Relaxed structures from a DFT study of these cases:
- a Si dangling bond (backed by three C) with N in place of the Si near the interface of nitrided SiO2 on the polar faces of 4H-SiC
- a Si dangling bond (backed by three C) near the interface of nitrided SiO2 on the polar faces of 4H-SiC

They can include metastable forms and reference structures, such as a clean host or a free molecule. Learned potentials proposed many of the starting structures, and made any amorphous part.

A periodic cell (C83H2N14O62Si121, charge -2), relaxed in r2SCAN:
282
Lattice="11.0972 0 0 -0.4268 11.089 0 -0.4669 -0.38 26.8402" pbc="T T T"
C 7.989 0.708 0.544
C 2.029 2.066 0.712
C 3.289 7.294 0.697
C 0.21 7.954 0.687
C 10.132 2.946 0.797
C 6.341 6.522 0.757
N 5.008 1.384 0.921
C 1.218 5.065 0.863
N 8.378 8.792 0.885
N 5.408 9.572 0.864
N 2.452 10.256 0.939
N 10.546 10.977 0.895
N 7.097 3.615 0.968
N 4.195 4.292 0.97
N 9.253 5.831 1.002
Si 9.732 1.141 1.315
Si 5.029 7.859 1.289
Si 1.997 8.557 1.338
Si 10.049 9.295 1.303
Si 7.106 10.012 1.263
Si 1.58 0.33 1.367
Si 6.683 1.91 1.357
Si 3.761 2.595 1.369
Si 0.766 3.34 1.43
Si 8.779 4.143 1.437
Si 5.844 4.783 1.442
Si 2.946 5.521 1.433
Si 8.051 7.082 1.409
Si 4.142 10.764 1.368
Si -0.156 6.256 1.472
C 1.581 0.385 3.249
C 9.687 1.141 3.212
C 6.713 1.863 3.24
C 4.996 7.78 3.198
C 1.995 8.503 3.228
C 10.129 9.245 3.209
C 7.132 10.036 3.183
C 4.145 10.74 3.248
C 3.715 2.598 3.257
C 0.749 3.341 3.291
C 8.834 4.095 3.297
C 5.858 4.835 3.3
C 2.885 5.571 3.294
C -0.116 6.294 3.316
C 7.983 7.063 3.277
Si 6.279 0.147 3.885
Si 3.29 0.876 3.9
Si 0.304 1.612 3.893
Si 8.41 2.36 3.897
Si 5.428 3.096 3.905
Si 2.456 3.836 3.922
Si 10.55 4.569 3.931
Si 7.559 5.335 3.929
Si 4.586 6.069 3.914
Si 1.594 6.794 3.918
Si 9.693 7.545 3.914
Si 6.703 8.304 3.868
Si 3.713 9.013 3.873
Si 0.725 9.745 3.883
Si 8.841 10.494 3.854
C 6.279 0.145 5.776
C 3.294 0.879 5.785
C 0.307 1.615 5.774
C 8.416 2.359 5.781
C 5.434 3.1 5.782
C 2.452 3.842 5.797
C 10.552 4.577 5.802
C 7.56 5.331 5.801
C 4.583 6.071 5.792
C 1.59 6.798 5.8
C 9.692 7.544 5.791
C 6.699 8.29 5.766
C 3.714 9.011 5.771
C 0.732 9.742 5.772
C 8.842 10.488 5.75
Si 1.586 0.377 6.41
Si 9.696 1.118 6.402
Si 6.709 1.867 6.423
Si 3.731 2.606 6.422
Si 0.74 3.343 6.42
Si 8.836 4.093 6.419
Si 5.854 4.829 6.43
Si 2.879 5.571 6.429
Si -0.126 6.312 6.426
Si 7.982 7.057 6.429
Si 4.998 7.792 6.427
Si 2.013 8.52 6.436
Si 10.122 9.265 6.423
Si 7.133 10.007 6.414
Si 4.146 10.736 6.424
C 1.59 0.371 8.281
C 9.7 1.116 8.265
C 6.707 1.872 8.294
C 3.736 2.608 8.29
C 0.741 3.347 8.289
C 8.831 4.101 8.28
C 5.848 4.825 8.304
C 2.881 5.572 8.297
C -0.132 6.319 8.294
C 7.984 7.055 8.306
C 4.998 7.788 8.304
C 2.014 8.518 8.325
C 10.126 9.268 8.304
C 7.135 10.007 8.29
C 4.146 10.733 8.308
Si -0.114 -0.097 8.949
Si 7.994 0.645 8.939
Si 2.037 2.086 8.901
Si 10.096 2.849 8.882
Si 7.135 3.598 8.947
Si 1.166 5.107 8.91
Si 6.274 6.553 8.948
Si 5.004 1.371 8.953
Si 4.144 4.332 8.96
Si 9.264 5.819 8.958
Si 3.301 7.288 8.98
Si 0.299 8.032 8.972
Si 8.414 8.784 8.957
Si 5.435 9.504 8.965
Si 2.439 10.242 8.972
C 10.089 2.853 10.721
C -0.106 -0.091 10.843
C 8 0.656 10.798
C 4.999 1.366 10.838
C 2.044 2.072 10.753
C 7.141 3.601 10.825
C 1.164 5.121 10.762
C 6.27 6.534 10.816
C 8.415 8.787 10.826
C 5.436 9.488 10.842
C 4.139 4.326 10.854
C 9.261 5.821 10.854
C 3.3 7.276 10.88
C 0.292 8.029 10.871
C 2.436 10.233 10.873
Si 0.733 3.346 11.168
Si 1.594 0.394 11.517
Si 9.706 1.156 11.455
Si 6.715 1.872 11.457
Si 3.707 2.597 11.477
Si 8.857 4.08 11.47
Si 5.861 4.812 11.485
Si 2.85 5.547 11.516
Si -0.136 6.293 11.513
Si 7.948 7.068 11.471
Si 5.032 7.752 11.53
Si 2.009 8.496 11.511
Si 10.11 9.282 11.493
Si 7.138 10.019 11.516
Si 4.166 10.716 11.484
C 0.737 3.341 12.888
C 9.757 1.193 13.349
C 6.68 1.894 13.319
C 7.798 7.064 13.319
C 7.174 10.143 13.29
C 3.678 2.593 13.381
C 8.881 4.059 13.376
C 5.87 4.767 13.365
C 2.816 5.497 13.444
C 5.155 7.625 13.432
C 2.039 8.469 13.392
C 10.118 9.318 13.389
C 4.172 10.7 13.366
C 1.603 0.41 13.499
C -0.183 6.28 13.454
Si 6.327 0.121 13.924
Si 0.36 1.846 13.903
Si 8.41 2.363 13.927
Si 2.212 3.742 13.901
Si -0.399 4.391 13.903
Si 7.57 5.356 13.94
Si 8.777 10.562 13.925
Si 3.354 0.859 14.009
Si 5.419 3.1 13.972
Si 9.529 7.631 13.953
Si 3.835 8.941 13.95
Si 4.606 5.949 14.051
Si 1.551 6.729 14.075
N 6.523 7.417 14.121
Si 0.735 9.727 14.063
C 0.735 3.307 15.202
O 3.655 0.945 15.642
O 8.394 2.194 15.574
O 7.962 5.402 15.553
O 3.535 8.912 15.572
O 8.613 10.754 15.594
N 6.33 0.393 15.696
O 4.523 5.641 15.698
N 9.469 7.787 15.683
N 5.38 3.081 15.751
N 0.748 9.421 15.823
N 1.628 6.793 15.866
Si 7.951 0.74 16.176
Si 5.088 1.437 16.278
H 0.716 3.28 16.293
Si 2.154 8.43 16.269
Si 8.963 6.317 16.414
Si 5.008 4.471 16.712
O 10.347 5.453 16.712
Si -0.629 8.776 16.683
Si 0.598 6.267 17.163
O 6.107 5.144 17.728
O 0.017 7.689 17.732
O 7.949 0.862 17.772
O 3.915 3.913 17.832
O 8.226 6.743 17.77
O 2.586 8.42 17.817
O 9.77 9.692 17.838
O 4.921 1.494 17.91
Si 6.865 6.328 18.506
O 1.15 5.662 18.603
Si 4.008 2.569 18.731
O 5.949 7.658 18.695
O 0.272 0.661 18.852
O 2.521 1.98 18.975
Si 10.006 10.468 19.217
Si 7.629 0.375 19.255
Si 2.464 8.85 19.343
O 6.034 10.331 19.325
O 2.066 10.417 19.387
Si 1.722 0.739 19.572
Si 5.531 8.828 19.726
O 9.002 -0.249 19.81
O 7.413 5.806 19.942
Si 0.671 6.385 20.003
O 3.942 8.778 19.993
O 7.404 1.717 20.138
O 10.13 6.221 20.122
O 1.43 7.84 20.1
O 4.625 2.787 20.212
O -0.382 9.807 20.568
Si 8.79 5.517 20.734
O 8.921 3.886 20.854
O 6.212 8.445 21.142
O 1.422 0.863 21.181
Si 7.916 2.699 21.326
O 1.178 5.659 21.379
Si 5.127 2.603 21.726
Si 0.208 10.672 21.825
O 6.547 3.371 21.903
O 5.435 1.062 22.154
O 8.568 6.116 22.217
O 7.591 10.417 22.17
O 8.651 1.832 22.491
Si 6.597 9.197 22.497
O 3.989 3.111 22.747
O 10.525 0.04 22.78
O 1.258 9.904 22.8
Si 8.969 0.325 22.998
Si 1.286 5.784 22.977
O 5.308 9.803 23.261
O 2.339 6.922 23.438
O 7.328 8.15 23.444
Si 5.281 0.234 23.534
O 1.833 4.374 23.527
Si 7.727 6.598 23.483
O 6.394 5.693 23.666
O -0.099 6.124 23.73
O 3.72 0.223 23.874
Si 3.183 3.66 24.023
Si 2.033 10.358 24.155
O 8.623 0.014 24.57
O 4.584 7.315 24.673
O 6.141 0.868 24.774
O 4.193 4.68 24.77
Si 5.292 5.861 24.825
O 8.634 6.532 24.801
Si 2.987 7.522 24.783
O 2.569 9.057 24.926
O 1.505 0.134 25.122
O 2.642 2.536 25.055
Si 10.125 6.052 25.092
O -0.055 2.16 25.205
O 8.27 2.369 25.344
Si 7.602 0.866 25.515
O 9.98 4.468 25.453
Si 1.423 1.655 25.681
Si 9.733 2.912 25.823
O 2.533 6.703 26.116
O -0.29 7.149 26.113
O 6.121 5.872 26.203
H 0.798 4.694 26.613

A periodic cell (C83H2N14O62Si121, charge -2), relaxed in r2SCAN:
282
Lattice="11.0972 0 0 -0.4268 11.089 0 -0.4669 -0.38 26.8402" pbc="T T T"
C 7.983 0.703 0.543
C 2.024 2.061 0.713
C 3.282 7.288 0.696
C 0.203 7.948 0.686
C 10.126 2.94 0.797
C 6.335 6.515 0.756
N 5.001 1.378 0.921
C 1.21 5.059 0.863
N 8.37 8.786 0.884
N 5.401 9.566 0.864
N 2.445 10.25 0.939
N 10.539 10.971 0.895
N 7.09 3.608 0.968
N 4.188 4.285 0.97
N 9.245 5.824 1.002
Si 9.725 1.135 1.315
Si 5.022 7.853 1.288
Si 1.989 8.551 1.337
Si 10.041 9.289 1.302
Si 7.099 10.007 1.261
Si 1.573 0.325 1.366
Si 6.676 1.903 1.357
Si 3.755 2.589 1.37
Si 0.76 3.334 1.431
Si 8.771 4.136 1.437
Si 5.837 4.777 1.442
Si 2.939 5.515 1.433
Si 8.044 7.076 1.409
Si 4.134 10.758 1.368
Si -0.164 6.25 1.47
C 1.573 0.38 3.248
C 9.678 1.135 3.212
C 6.705 1.857 3.241
C 4.988 7.772 3.197
C 1.987 8.497 3.227
C 10.12 9.239 3.208
C 7.124 10.03 3.183
C 4.137 10.734 3.247
C 3.708 2.591 3.258
C 0.74 3.334 3.291
C 8.826 4.088 3.297
C 5.851 4.828 3.3
C 2.877 5.563 3.293
C -0.125 6.287 3.315
C 7.975 7.057 3.277
Si 6.271 0.141 3.885
Si 3.282 0.87 3.899
Si 0.295 1.605 3.893
Si 8.402 2.354 3.898
Si 5.421 3.09 3.907
Si 2.448 3.828 3.921
Si 10.542 4.562 3.931
Si 7.551 5.328 3.929
Si 4.578 6.062 3.913
Si 1.585 6.787 3.916
Si 9.685 7.539 3.913
Si 6.694 8.297 3.867
Si 3.705 9.006 3.871
Si 0.717 9.74 3.879
Si 8.832 10.488 3.853
C 6.27 0.139 5.777
C 3.285 0.873 5.785
C 0.295 1.607 5.777
C 8.406 2.352 5.783
C 5.427 3.093 5.788
C 2.441 3.832 5.795
C 10.543 4.569 5.802
C 7.552 5.324 5.801
C 4.574 6.061 5.79
C 1.581 6.791 5.796
C 9.683 7.538 5.79
C 6.689 8.282 5.765
C 3.705 9.004 5.768
C 0.723 9.738 5.766
C 8.831 10.481 5.75
Si 1.577 0.371 6.409
Si 9.684 1.111 6.405
Si 6.701 1.859 6.428
Si 3.722 2.6 6.423
Si 0.729 3.335 6.421
Si 8.827 4.086 6.421
Si 5.846 4.824 6.434
Si 2.87 5.562 6.426
Si -0.134 6.305 6.423
Si 7.973 7.05 6.427
Si 4.988 7.783 6.426
Si 2.002 8.515 6.43
Si 10.115 9.26 6.418
Si 7.121 9.999 6.413
Si 4.136 10.729 6.423
C 1.581 0.368 8.28
C 9.683 1.107 8.274
C 6.701 1.862 8.307
C 3.728 2.603 8.292
C 0.728 3.337 8.29
C 8.82 4.093 8.284
C 5.842 4.821 8.31
C 2.869 5.559 8.29
C -0.141 6.311 8.289
C 7.974 7.047 8.304
C 4.983 7.775 8.3
C 1.999 8.515 8.312
C 10.119 9.265 8.297
C 7.119 9.995 8.292
C 4.135 10.726 8.307
Si -0.121 -0.1 8.947
Si 7.981 0.626 8.95
Si 2.03 2.082 8.902
Si 10.084 2.841 8.886
Si 1.156 5.098 8.907
Si 8.41 8.777 8.936
Si 4.993 1.363 8.954
Si 7.123 3.593 8.955
Si 4.138 4.33 8.964
Si 9.257 5.813 8.954
Si 6.263 6.552 8.962
Si 3.277 7.279 8.969
Si 0.289 8.024 8.964
Si 5.413 9.486 8.963
Si 2.427 10.234 8.969
C 10.075 2.843 10.727
C -0.108 -0.084 10.84
C 7.987 0.628 10.836
C 4.99 1.36 10.839
C 2.042 2.074 10.755
C 7.13 3.593 10.839
C 1.153 5.109 10.758
C 9.258 5.815 10.849
C 6.273 6.551 10.834
C 3.268 7.268 10.841
C 8.429 8.794 10.8
C 5.413 9.47 10.839
C 4.142 4.331 10.861
C 0.279 8.021 10.859
C 2.423 10.229 10.871
Si 0.724 3.34 11.169
Si 1.593 0.396 11.52
Si 9.703 1.147 11.465
Si 6.702 1.858 11.46
Si 3.707 2.602 11.477
Si 8.851 4.083 11.463
Si 5.865 4.837 11.495
Si 2.838 5.551 11.511
Si -0.134 6.288 11.518
Si 7.977 7.095 11.457
Si 1.989 8.487 11.508
Si 10.128 9.29 11.487
Si 7.125 9.972 11.465
Si 4.152 10.706 11.481
Si 4.983 7.738 11.574
C 0.723 3.327 12.889
C 6.702 1.825 13.323
C 7.985 7.276 13.298
C 7.202 9.865 13.32
C 9.73 1.19 13.357
C 3.696 2.603 13.381
C 8.869 4.112 13.376
C 5.897 4.83 13.397
C 2.803 5.474 13.444
C 4.842 7.646 13.367
C 1.956 8.491 13.389
C 10.174 9.356 13.371
C 4.145 10.678 13.361
C 1.607 0.43 13.504
C -0.136 6.269 13.459
Si 6.294 0.026 13.949
Si 0.351 1.843 13.912
Si 8.405 2.381 13.935
Si 2.205 3.734 13.898
Si -0.385 4.407 13.903
Si 7.612 5.478 13.914
Si 3.727 8.909 13.919
Si 8.818 10.507 13.94
Si 3.36 0.869 14.006
Si 5.444 3.113 13.985
Si 4.544 6.001 14.03
Si 9.646 7.68 13.961
N 7.506 8.544 14.038
Si 1.561 6.731 14.076
Si 0.746 9.754 14.07
C 0.729 3.306 15.205
O 7.928 5.534 15.536
O 3.661 0.955 15.639
O 8.383 2.201 15.58
O 3.511 8.931 15.557
O 8.599 10.747 15.585
N 6.329 0.366 15.7
O 4.536 5.657 15.69
N 9.598 7.777 15.695
N 5.403 3.081 15.755
N 0.774 9.455 15.842
N 1.628 6.799 15.873
Si 7.95 0.74 16.174
Si 5.092 1.436 16.277
H 0.714 3.284 16.295
Si 2.161 8.438 16.281
Si 8.993 6.363 16.422
Si 5.02 4.487 16.702
Si -0.577 8.79 16.71
O 10.338 5.452 16.751
Si 0.604 6.272 17.174
O 6.127 5.162 17.71
O 7.951 0.861 17.768
O 3.935 3.92 17.828
O 8.226 6.804 17.759
O 0.059 7.702 17.769
O 2.62 8.412 17.824
O 9.793 9.705 17.847
O 4.931 1.496 17.909
Si 6.875 6.35 18.495
O 1.162 5.656 18.609
Si 4.02 2.575 18.727
O 5.941 7.664 18.698
O 0.273 0.683 18.872
O 2.534 1.983 18.971
Si 10.015 10.481 19.228
Si 7.634 0.381 19.256
Si 2.475 8.851 19.346
O 6.038 10.339 19.327
O 2.06 10.416 19.369
Si 1.733 0.744 19.573
Si 5.535 8.837 19.731
O 9.005 -0.245 19.811
O 7.432 5.811 19.921
Si 0.684 6.388 20.005
O 3.948 8.799 20.011
O 7.413 1.727 20.134
O 10.141 6.228 20.124
O 1.449 7.839 20.112
O 4.633 2.794 20.21
O -0.376 9.815 20.576
Si 8.8 5.525 20.729
O 8.926 3.894 20.858
O 6.23 8.449 21.139
O 1.449 0.861 21.186
Si 7.92 2.706 21.326
O 1.184 5.655 21.381
Si 5.13 2.608 21.725
Si 0.22 10.679 21.831
O 6.55 3.375 21.903
O 5.437 1.065 22.15
O 8.562 6.129 22.208
O 7.604 10.419 22.174
O 8.653 1.837 22.492
Si 6.607 9.201 22.497
O 3.989 3.112 22.745
O 10.537 0.059 22.78
O 1.26 9.9 22.807
Si 8.978 0.333 23
Si 1.288 5.782 22.978
O 5.312 9.805 23.251
O 2.338 6.922 23.44
Si 5.283 0.234 23.528
O 1.833 4.373 23.53
Si 7.725 6.6 23.48
O 7.328 8.153 23.451
O 6.392 5.696 23.662
O -0.1 6.121 23.728
O 3.723 0.222 23.873
Si 3.183 3.658 24.023
Si 2.037 10.357 24.159
O 8.631 0.019 24.571
O 4.583 7.313 24.678
O 6.144 0.866 24.77
O 4.194 4.676 24.771
Si 5.292 5.858 24.824
O 8.632 6.524 24.797
Si 2.986 7.519 24.786
O 2.574 9.056 24.931
O 1.508 0.132 25.125
O 2.641 2.533 25.055
Si 10.123 6.047 25.09
O -0.058 2.156 25.206
O 8.266 2.37 25.345
Si 7.602 0.865 25.514
O 9.981 4.465 25.454
Si 1.421 1.653 25.682
Si 9.731 2.909 25.823
O 2.527 6.698 26.115
O -0.295 7.146 26.111
O 6.122 5.866 26.203
H 0.79 4.685 26.613

A periodic cell (C83H2N14O62Si121, charge -1, net moment 1 μB), relaxed in r2SCAN:
282
Lattice="11.0972 0 0 -0.4268 11.089 0 -0.4669 -0.38 26.8402" pbc="T T T"
C 7.986 0.702 0.546
C 2.027 2.061 0.715
C 3.285 7.287 0.696
C 0.207 7.948 0.687
C 10.129 2.94 0.799
C 6.339 6.515 0.757
N 5.005 1.378 0.924
C 1.215 5.058 0.865
N 8.374 8.786 0.887
N 5.405 9.566 0.866
N 2.449 10.25 0.941
N 10.543 10.971 0.898
N 7.094 3.608 0.971
N 4.193 4.284 0.972
N 9.249 5.824 1.005
Si 9.729 1.135 1.313
Si 5.026 7.852 1.285
Si 1.993 8.551 1.335
Si 10.045 9.289 1.3
Si 7.103 10.007 1.259
Si 1.577 0.325 1.365
Si 6.68 1.903 1.356
Si 3.758 2.589 1.368
Si 0.764 3.333 1.43
Si 8.776 4.136 1.436
Si 5.841 4.776 1.44
Si 2.943 5.514 1.431
Si 8.048 7.075 1.407
Si 4.139 10.758 1.366
Si -0.159 6.249 1.469
C 1.578 0.379 3.25
C 9.683 1.134 3.214
C 6.71 1.856 3.244
C 4.992 7.772 3.198
C 1.992 8.496 3.228
C 10.125 9.239 3.209
C 7.128 10.029 3.185
C 4.141 10.733 3.249
C 3.712 2.591 3.26
C 0.745 3.334 3.293
C 8.831 4.088 3.299
C 5.855 4.827 3.303
C 2.881 5.563 3.295
C -0.12 6.287 3.317
C 7.979 7.056 3.278
Si 8.837 10.487 3.85
Si 6.276 0.14 3.883
Si 3.287 0.869 3.897
Si 0.3 1.605 3.89
Si 8.406 2.353 3.895
Si 5.426 3.089 3.905
Si 2.453 3.828 3.919
Si 10.546 4.561 3.928
Si 7.556 5.328 3.926
Si 4.582 6.062 3.91
Si 1.59 6.786 3.913
Si 9.69 7.538 3.909
Si 6.698 8.297 3.864
Si 3.71 9.006 3.868
Si 0.722 9.739 3.876
C 6.275 0.138 5.779
C 3.291 0.873 5.787
C 0.3 1.607 5.778
C 8.411 2.351 5.785
C 5.432 3.093 5.79
C 2.447 3.832 5.797
C 10.548 4.569 5.803
C 7.556 5.324 5.802
C 4.58 6.062 5.793
C 1.587 6.79 5.798
C 9.688 7.537 5.791
C 6.694 8.282 5.767
C 3.711 9.003 5.771
C 0.728 9.738 5.768
C 8.836 10.481 5.752
Si 1.583 0.37 6.404
Si 9.689 1.11 6.4
Si 6.706 1.859 6.423
Si 3.728 2.599 6.419
Si 0.735 3.335 6.415
Si 8.832 4.085 6.415
Si 5.851 4.823 6.429
Si 2.875 5.562 6.421
Si -0.129 6.305 6.417
Si 7.978 7.05 6.421
Si 4.994 7.783 6.422
Si 2.008 8.514 6.425
Si 10.12 9.26 6.411
Si 7.127 9.999 6.408
Si 4.142 10.728 6.419
C 1.587 0.367 8.281
C 9.69 1.107 8.275
C 6.707 1.861 8.309
C 3.734 2.603 8.293
C 0.734 3.337 8.291
C 8.825 4.092 8.284
C 5.848 4.821 8.312
C 2.876 5.56 8.292
C -0.135 6.311 8.289
C 7.979 7.047 8.305
C 4.99 7.776 8.305
C 2.006 8.514 8.315
C 10.125 9.265 8.296
C 7.125 9.995 8.293
C 4.142 10.725 8.31
Si -0.114 -0.101 8.939
Si 7.986 0.625 8.942
Si 4.998 1.363 8.95
Si 2.035 2.082 8.897
Si 10.09 2.842 8.878
Si 7.129 3.592 8.949
Si 1.162 5.097 8.9
Si 9.263 5.811 8.943
Si 8.417 8.777 8.927
Si 4.144 4.329 8.958
Si 6.269 6.551 8.956
Si 3.284 7.279 8.964
Si 0.295 8.025 8.956
Si 5.42 9.488 8.958
Si 2.433 10.235 8.963
C 10.08 2.845 10.725
C -0.102 -0.086 10.841
C 7.993 0.625 10.836
C 4.995 1.361 10.841
C 2.047 2.074 10.756
C 7.135 3.591 10.84
C 1.16 5.108 10.756
C 9.264 5.814 10.845
C 6.278 6.549 10.84
C 3.275 7.269 10.847
C 8.434 8.792 10.799
C 5.42 9.472 10.848
C 4.147 4.331 10.861
C 0.283 8.023 10.86
C 2.43 10.23 10.871
Si 0.729 3.339 11.165
Si 9.709 1.15 11.446
Si 7.984 7.089 11.436
Si 1.6 0.398 11.513
Si 6.706 1.857 11.456
Si 3.711 2.602 11.474
Si 8.856 4.081 11.456
Si 5.868 4.83 11.49
Si 2.843 5.549 11.504
Si -0.126 6.285 11.499
Si 1.994 8.49 11.502
Si 10.129 9.29 11.479
Si 7.132 9.972 11.452
Si 4.155 10.711 11.477
Si 4.986 7.74 11.557
C 0.723 3.33 12.888
C 9.725 1.191 13.342
C 6.705 1.822 13.324
C 7.972 7.27 13.297
C 7.197 9.836 13.333
C 3.699 2.605 13.382
C 8.872 4.111 13.377
C 5.903 4.831 13.396
C 2.804 5.482 13.44
C -0.138 6.265 13.449
C 4.852 7.654 13.377
C 1.958 8.492 13.386
C 10.15 9.342 13.387
C 4.155 10.681 13.362
C 1.609 0.426 13.501
Si 0.36 1.842 13.911
Si 8.4 2.383 13.937
Si 2.208 3.735 13.899
Si -0.385 4.399 13.91
Si 7.616 5.46 13.926
N 7.163 8.419 13.915
Si 3.718 8.928 13.93
Si 8.833 10.551 13.946
Si 6.295 0.037 13.966
Si 3.363 0.872 14.01
Si 5.445 3.111 13.992
Si 4.546 5.988 14.043
Si 9.688 7.632 13.963
Si 1.565 6.736 14.08
Si 0.742 9.754 14.076
C 0.727 3.305 15.207
O 7.912 5.538 15.543
O 3.663 0.956 15.64
O 8.392 2.198 15.579
O 3.498 8.941 15.562
O 8.592 10.747 15.585
N 6.329 0.371 15.708
O 4.536 5.653 15.693
N 9.531 7.813 15.681
N 5.406 3.083 15.759
N 0.757 9.453 15.837
N 1.62 6.805 15.868
Si 7.947 0.747 16.191
Si 5.088 1.441 16.291
H 0.713 3.279 16.297
Si 2.148 8.442 16.291
Si 8.97 6.378 16.43
Si 5.022 4.487 16.717
O 10.327 5.474 16.712
Si -0.602 8.803 16.707
Si 0.593 6.275 17.173
O 6.128 5.168 17.713
O 0.032 7.705 17.745
O 7.947 0.865 17.777
O 3.933 3.918 17.829
O 8.214 6.817 17.766
O 2.602 8.411 17.828
O 9.78 9.718 17.843
O 4.928 1.5 17.915
Si 6.867 6.355 18.514
O 1.144 5.66 18.603
Si 4.015 2.577 18.741
O 5.929 7.667 18.704
O 0.268 0.686 18.866
O 2.528 1.985 18.967
Si 10.011 10.488 19.233
Si 7.626 0.382 19.271
O 6.03 10.34 19.324
Si 2.464 8.854 19.354
O 2.053 10.419 19.361
Si 1.726 0.747 19.575
Si 5.526 8.841 19.741
O 8.998 -0.247 19.812
O 7.429 5.813 19.929
Si 0.676 6.383 20.015
O 3.938 8.8 20.011
O 7.407 1.73 20.139
O 10.134 6.224 20.121
O 1.433 7.839 20.103
O 4.631 2.795 20.216
O -0.376 9.819 20.573
Si 8.797 5.522 20.741
O 8.923 3.892 20.858
O 6.221 8.453 21.145
O 1.444 0.864 21.185
Si 7.916 2.707 21.335
O 1.184 5.653 21.383
Si 5.128 2.609 21.735
Si 0.218 10.681 21.835
O 6.546 3.379 21.907
O 5.436 1.067 22.156
O 8.565 6.128 22.215
O 7.602 10.421 22.172
O 8.65 1.837 22.496
Si 6.606 9.204 22.505
O 3.984 3.114 22.748
O 10.534 0.059 22.78
O 1.261 9.902 22.806
Si 8.975 0.332 23.003
Si 1.288 5.781 22.984
O 5.314 9.808 23.261
O 2.341 6.92 23.441
Si 5.282 0.236 23.536
O 1.83 4.372 23.537
Si 7.725 6.601 23.488
O 7.332 8.155 23.452
O 6.392 5.697 23.665
O -0.101 6.124 23.728
O 3.721 0.222 23.877
Si 3.181 3.659 24.029
Si 2.037 10.355 24.162
O 8.627 0.016 24.573
O 4.584 7.313 24.686
O 6.142 0.871 24.777
O 4.194 4.677 24.775
Si 5.292 5.858 24.827
O 8.632 6.526 24.804
Si 2.987 7.519 24.787
O 2.571 9.054 24.933
O 1.506 0.13 25.128
O 2.643 2.533 25.06
Si 10.125 6.049 25.091
O -0.056 2.156 25.208
O 8.269 2.37 25.348
Si 7.602 0.867 25.515
O 9.985 4.466 25.458
Si 1.422 1.652 25.682
Si 9.734 2.91 25.823
O 2.526 6.697 26.117
O -0.291 7.145 26.114
O 6.125 5.862 26.205
H 0.794 4.684 26.615
